Computed values

r²SCAN+rVV10 predicts that CaP₂Sn₂Sr (P4mm) has a shortest Sn–P bond length of 2.45 Å, a shortest Ca–P bond length of 2.92 Å and a shortest Sr–P bond length of 3.00 Å.
r2SCAN predicts that In₂Li₂Mg₂NiRh (P4̄m2) has a shortest Li–In bond length of 2.72 Å, a shortest Ni–In bond length of 2.72 Å, a shortest Li–Mg bond length of 2.75 Å and a shortest Mg–Rh bond length of 2.75 Å.
r2SCAN predicts that Rb3Na2ReO6 (C2/m) has a shortest Re–O bond length of 1.89 Å, a shortest Na–O bond length of 2.26 Å and a shortest Rb–O bond length of 2.78 Å.
r2SCAN gives strontium tantalum oxynitride (SrTaO₂N) (Cc) a shortest Ta–N bond length of 1.90 Å, a shortest Ta–O bond length of 1.99 Å and a shortest Sr–O bond length of 2.57 Å.
r2SCAN gives Au₂InPt (P4/mmm) a smallest gold–gold separation d_min of 2.89 Å and a shortest Pt–In bond length of 2.89 Å.
r2SCAN predicts that Cu₁₂Dy₂Ga₅ (R3̄m) has a smallest gallium–gallium separation d_min of 2.44 Å, a smallest copper–copper separation d_min of 2.47 Å, a shortest Cu–Ga bond length of 2.48 Å and a shortest Dy–Cu bond length of 3.02 Å.
r2SCAN gives CuPdSn₂Sr (I4̄m2) a shortest Cu–Sn bond length of 2.63 Å, a shortest Pd–Sn bond length of 2.63 Å and a shortest Sr–Pd bond length of 3.57 Å.
r2SCAN predicts that S₄Sc₄Y (C2/m) has a shortest Sc–S bond length of 2.54 Å and a shortest Y–S bond length of 2.68 Å.
r2SCAN predicts that potassium rhodizonate (C₃KO₃) has a shortest C–O bond length of 1.24 Å and a shortest K–O bond length of 2.72 Å.
r²SCAN+rVV10 predicts that Br₆RbRuZn (P312) has a shortest Ru–Br bond length of 2.51 Å, a shortest Zn–Br bond length of 2.60 Å and a shortest Rb–Br bond length of 3.37 Å.
r2SCAN gives C₃Ge₃Ta₂Y₄ (C2/c) a shortest Ta–C bond length of 2.14 Å, a shortest Y–C bond length of 2.47 Å and a smallest germanium–germanium separation d_min of 2.62 Å.
r²SCAN+U predicts that Cl₈Li₅Ti (Cmmm) has a shortest Ti–Cl bond length of 2.43 Å and a shortest Li–Cl bond length of 2.48 Å.
r2SCAN gives La₂MnS₅Y (Cmc2₁) a shortest Mn–S bond length of 2.33 Å, a shortest Y–S bond length of 2.70 Å and a shortest La–S bond length of 2.95 Å.
r2SCAN gives NiRh₃ (P4/mmm) a shortest Ni–Rh bond length of 2.59 Å and a smallest rhodium–rhodium separation d_min of 2.67 Å.
r2SCAN gives Ag₆Al₆Sc (Immm) a shortest Ag–Al bond length of 2.66 Å, a smallest aluminum–aluminum separation d_min of 2.66 Å and a shortest Sc–Ag bond length of 3.00 Å.
r2SCAN gives CuGe₂O₆Zn (C2/c) a shortest Ge–O bond length of 1.73 Å, a shortest Cu–O bond length of 1.91 Å and a shortest Zn–O bond length of 2.04 Å.